{"formula": "Li4CdN2", "sg": "C2/m", "case": "-1.2% biaxial strain in the (0001) plane", "xc": "MACE-MPA-0 (machine-learned potential)", "energy relative to the unstrained cell [meV/atom]": 1.411, "mean in-plane stress, positive in tension [GPa]": -1.725}
{"formula": "calcium palladium gallium germanide Ca3PdGa3Ge2", "sg": "P-62m", "case": "(0001)-plane biaxial strain: +3%, cell clamped out of plane", "xc": "PET-OMAD-S (machine-learned potential)", "energy relative to the unstrained cell [meV/atom]": 14.63, "mean in-plane stress, positive in tension [GPa]": 3.620}